Crystal & Space group & Method & Remark & Energy relative to the P2/c structure [meV/atom] \\
\hline
ZnWO4 & C2/c & PET-OMat-S (machine-learned potential) & doubtful: it includes the strain energy of another functional's geometry & 55.81 \\
CoFe & #166 & r²SCAN & doubtful: it includes the strain energy of another functional's geometry & 127.5 \\
M-type LuO$_4$Ta & - & MACE-MPA-0 (machine-learned potential) & - & 12.00 \\
ordered Si$_{0.5}$Sn$_{0.5}$ & #194 & PBEsol & doubtful: it includes the strain energy of another functional's geometry & 108.5 \\